Calculated properties

compound, case, theory, remark, result
the reaction Co(iPr-amd)2* → Co(CH3CH(CH3)NC(CH3)NC(CH3)CH3)(iPr-amd)* + H* on Co/Si-terminated CoSi(100) precovered with 3.8 I per nm², "1.56 nm² cell, iPr-amd: N,N'-diisopropylacetamidinate", RPBE//rev-vdW-DF2, "the program warned about an electronic state; the search may have missed a lower arrangement of the layer; may be bound too weakly, as this method favours another spin; it binds differently on the clean surface", "ETS(covered) − ETS(clean), both relative to the gas phase 1.60 eV"
"Al0.75Sc0.25N (wurtzite, anion-site occupancy: C 2.08%, O 2.08%)", "zero external stress, single Al36Sc12CN46O SQS cell, lowest-lying free (unconstrained) switching path found, 48-f.u. cell", LDA, not checked against measurements, polarization switching barrier 66.5 meV per formula unit
corundum (Al2O3), "Cu in an interstitial position, M_tot = 1 μ_B at q = 0, M_tot = 0 μ_B at q = -1, metastable state at q = 0", HISS, one charge is never the lowest (negative U); such values missed their lab check, E_abs for electron photoemission to the conduction band from q = -1 (vertical) 4.56 eV; vertical photoluminescence energy for hole capture at charge -1 4.88 eV
gaseous Ru(CO)2(tBu-dad), "name: dicarbonyl(1,4-di-tert-butyl-1,4-diazabutadiene)ruthenium", r²SCAN-D4//ωB97X-D3(BJ), not checked against measurements; a ground state's spin is unsure, vertical ionization potential 6.04 eV; adiabatic IP 5.92 eV; electron affinity (vertical) 1.63 eV; adiabatic electron affinity 1.84 eV
"monolayer HfSSe on monolayer HfS2, S-Hf-Se from the bottom, in AbC BcA stacking", "stacking notation starts at the bottom, capitals mark anions, common in-plane lattice imposed on the layers", HSE06-D3(BJ) on r²SCAN+rVV10 geometries, "not checked against measurements; sensitive to the layer spacing, which this method didn't relax", stacking energy relative to AbC AbC 29.83 meV per unit cell
Ga-Zn-O in the amorphous phase (Ga:Zn at. ratio 2:1), "Zn atom (neighbours O at 1.88, 1.88 and 1.91 Å; nearest metal Ga at 2.75 Å; 1.91 Å from the defect) at an O vacancy (charge +1; the missing O was bonded to 2 Ga and 1 Zn; nearest metals Ga at 1.8 Å, Zn at 1.9 Å, Ga at 2.2 Å, Ga at 2.7 Å and Zn at 3.3 Å)", HSE06 on r²SCAN geometries, not checked against measurements; a learned potential made the glass; the isotropic part lacks core polarization; this form is never the stable one in HSE06, isotropic HFCC of ⁶⁷Zn 49.2 MHz; smallest-magnitude ⁶⁷Zn A-tensor principal component 39.9 MHz; principal value of A(⁶⁷Zn) with the second-largest magnitude 41.6 MHz; ⁶⁷Zn hyperfine principal value (largest in magnitude) 66.1 MHz
"pyridine adsorbed on GaN(0001), with H on three in four of the top Ga atoms", associative (non-dissociative) adsorption at 0.95 nm⁻², r²SCAN+rVV10, "the slab has an unscreened polarization field; at best metastable, as a reacted form is lower in r2SCAN+rVV10; a bond of the surface opens", "min. d(N–Ga), adsorbate N to surface Ga 2.06 Å; largest change in carbon-carbon bond length on adsorption -0.011 Å"
low-cristobalite SiO2(101) carrying 4.9 non-geminal silanols per nm², "one impact of a neutral 50 eV Ar atom, incident along the normal, aimed at a point 0.1 Å from the highest Si atom, on a line that passes 0.87 Å from O at the top and 1.68 Å from H 0.1 Å above the top, slab at 0 K", r²SCAN+rVV10 on r²SCAN geometries, "not checked against measurements; a longer run might end differently; one trajectory, not a mean", "energy of the relaxed post-impact slab and all outgoing species at rest, relative to the initial slab plus the isolated projectile 6.84 eV"
an O vacancy with added H near the interface of SiO2 on the polar faces of 4H-SiC (model 3), "0.8 Å into the amorphous SiO2 from interface 1, the Si face, (0001), of 4H-SiC against SiO2", HISS, one site in one model; its depth differs with its charge; the same calculation in HSE06 missed its lab check, +1/0 trap level above the valence band edge of 4H-SiC 2.17 eV; 0/-1 trap level above the valence band edge of 4H-SiC 3.34 eV
bare (010) surface of β-Ga2O3, "reaction Ga* + 3 HCl(g) + 2 NMe3(g) → Ga vacancy holding 3 H + GaCl3(NMe3)2(g) at a top Ga atom (originally bonded to 3 O), lateral cell area of 1.37 nm²", RPBE//r²SCAN+rVV10, "not checked against measurements; the surface is metastable, as it has a lower form", "overall reaction energy, normalised to the number of atoms removed -4.94 eV"
[Ga(C10H12N2O8)(OH)]2- in aqueous media, "distorted octahedral, singlet, ligand bound by 2 amine N and 3 carboxyl O; ligand, in any protonation state: ethylenediaminetetraacetate", B3LYP-D4/C-PCM with no outer waters, -, highest harmonic frequency 3822 cm-1
unpassivated W(110) surface, "reaction Cu(acac)2 → Cu(acac)* + acac* (dissociative adsorption), 1.13 nm² slab cell", rev-vdW-DF2//r²SCAN+rVV10, not checked against measurements, "E_ads of the unreacted molecule (negative = bound) -5.44 eV; reaction energy for the lowest-energy site found, from separated reactants to product -5.25 eV"
wurtzite Al0.67Sc0.33N(0001) film sandwiched between two Mo(110) electrodes under short-circuit boundary conditions, "8 cation planes thick, ordered alloy with zigzag chains of the rarer cation, bcc Mo strained to fit the film, single domain, with Si in place of all the outermost cations at its top interface, polarized away from the top interface", TASK on r²SCAN+rVV10 geometries, the same calculation in HSE06 missed its lab check; an interface reacted, Φn (P pointing away from the interface) 1.23 eV; n-type Schottky barrier with polarisation pointing towards the interface 1.72 eV; p-type Schottky barrier with polarisation pointing away from the interface 2.59 eV; Φp (P pointing toward the interface) 2.10 eV
Ga-Zn-O in the amorphous phase (Ga:Zn at. ratio 5:1), "Zn atom (bonded to 4 O; 3.67 Å from the defect) at interstitial H (charge -1; as H on metal; nearest metals Ga at 1.7 Å, Ga at 1.8 Å, Ga at 2.8 Å, Ga at 3.0 Å and Ga at 3.6 Å)", r2SCAN, such values missed their lab check; a learned potential made the glass; usually not the lowest form at this charge; includes a lasting rearrangement of the glass, ⁶⁷Zn quadrupole coupling C_Q (eQV_zz/h) -13.1 MHz; asymmetry ηQ of the quadrupole coupling tensor 0.77
the reaction CH3OH* → CH2OH* + H* on Ru(10-15) precovered with 8.9 CO per nm², 1.35 nm² cell, r²SCAN+rVV10//rev-vdW-DF2, "the same calculation in rev-vdW-DF2 missed its lab check on clean surfaces' barriers; the barrier may be too high, as the path starts above the reactants' lowest state; the layer rearranges into a higher form than its reference, and a lower one may exist; the search may have missed a lower arrangement of the layer; any barrier to entering the layer is left out", transition-state energy relative to the gas-phase reactant -0.49 eV
adsorbed Ag cluster of size n = 6 on Rh(111), not reacted with the substrate, PBEsol, the same calculation in r2SCAN+rVV10 missed its lab check, energy of the heaped or upright form relative to the flat-lying form 0.70 eV
interstitial In atom in the vicinity of the a-Al2O3/a-InGa3Zn2O8 interface, "3.8 Å into the amorphous InGa3Zn2O8 from interface 1, bonded to 5 O at charge +3, Fermi level at the VBM of amorphous InGa3Zn2O8, against tetragonal In", HISS, one site in one model; includes a wider rearrangement of the stack; the defect moves or rebonds away from this site; not converged with the cell's size; a hybrid's energy for a metal is a doubtful reference; not checked against measurements, formation energy of the defect with charge q = +3 -9.01 eV
"a-Si2N2O with coverages of 1.7 nm⁻² for NH2, 3.4 nm⁻² for OH and 3.4 nm⁻² for NH", "etch step (*N)(*O)2Si(NH2) + HF(g) → (*N)(*O)2SiF + NH3(g) (HF replacing NH2), Si center, neighbors before reaction O (1.63 Å), O (1.64 Å), N (1.71 Å) and N (1.72 Å), scission of the 1.71 Å bond, 1.18 nm² cell", r²SCAN+rVV10, "one patch of a glass that a learned potential made; one site of one small amorphous model; the surface is metastable, as it has a lower form", Hirshfeld charge at the saddle point on the N atom taking part in the reaction -0.12 e; Hirshfeld charge at the saddle point on the F atom taking part in the reaction -0.29 e; Hirshfeld charge at the saddle point on the H atom taking part in the reaction 0.13 e
amorphous In-Ga oxide (In:Ga = 1:5), "O atom (neighbours Ga at 1.78 Å (which has 5 O), Ga at 1.78 Å (4 O); 3.88 Å from the defect) at an O vacancy (charge 0; the missing O was bonded to 2 In and 2 Ga; nearest metals Ga at 1.0 Å, Ga at 2.2 Å, In at 2.2 Å, In at 2.8 Å and Ga at 3.2 Å)", r²SCAN ΔSCF, not checked against measurements; a learned potential made the glass, O 1s core-level binding energy shift relative to the O average in the defect-free film -0.79 eV
amorphous In-Ga oxide (In:Ga = 2:1), "In atom (bonded to 6 O; 3.62 Å from the defect) at interstitial H (charge -1; as H on metal; nearest metals In at 1.8 Å, In at 2.0 Å, In at 3.0 Å, In at 3.4 Å and Ga at 3.5 Å)", r2SCAN, "not checked against measurements; a learned potential made the glass; usually not the lowest form at this charge; includes a lasting rearrangement of the glass; without the cell's charged background, about 0.2 eV higher per unit of positive charge; with the core hole its sign may differ", initial-state chemical shift of the In 1s binding energy from its mean in the defect-free film -0.06 eV; initial-state In 1s core-level shift (CLS) from the same atom's binding energy in the pristine structure -0.17 eV
"near-interface Ga vacancy, HfO2 on (0001) GaN", "in GaN, 4.2 Å from interface 2 (GaN (000-1), N face, against HfO2), 4 N neighbours", HISS, one site in one model; the same calculation in HSE06 missed its lab check, "effective electron correlation energy, U_eff, of the defect in charge state -1 0.47 eV; effective electron correlation energy, U_eff, of the defect in charge state -2 0.44 eV"
"ZrO2:(La,Ta) in the polar Pca2₁ phase, on 6.25% and 6.25% of cation sites respectively", "on a (001) polar-phase template at +2% epitaxial strain, in its own energetically favored orientation, one Zr28La2Ta2O64 quasirandom configuration", r²SCAN+rVV10, -, effective coordination number (ECN) of O 3.2; average length of bonds to O 2.148 Å
the reaction CoCp2(g) + 2 SiH3N(CH3)2(g) → CoSi2(s) + 2 CH3NCH2(g) + 5 C2H2(g) + 4 H2(g), -, ωB97M(2) with measured sublimation enthalpies and rev-vdW-DF2's formation energy of the solid, the same calculation in ωB97M-V missed its lab check, ΔH_298K for the reaction 11.35 eV
tetragonal (P42/nmc) HfO2 with Ho on 12.5% of the cation sites and compensating vacancies on 3.12% of the O sites, "stress-free, one quasi-random Hf28Ho4O62 cell", r2SCAN, "not checked against measurements; the tetragonal cell is distorted, and is tetragonal only on average", "shortest axis of the pseudocubic unit cell 5.116 Å; pseudocubic lattice parameter bpc, with apc ≤ bpc ≤ cpc 5.119 Å; largest pseudocubic lattice parameter 5.142 Å"